Simulation summary

r2SCAN0 run on chalcopyrite BeSiAs2 [#122] finished: volume = 18.7 Å³ per atom